Calculated properties

| Compound | Space group | Functional | Number of electrons in occupied 5p states per Cs atom | Occupied Cs 5p band centre relative to the VBM [eV] | Number of electrons in occupied 5d states per Hg atom | Occupied Hg 5d band centre relative to the VBM [eV] | Number of electrons in occupied 6d states per Pu atom | Occupied Pu 6d band centre relative to the VBM [eV] |
|---|---|---|---|---|---|---|---|---|
| Cs2HgPu3O12 | P-1 | r2SCAN+U | 5.9 | -6.58 | 9.7 | -5.16 | 1.6 | -3.53 |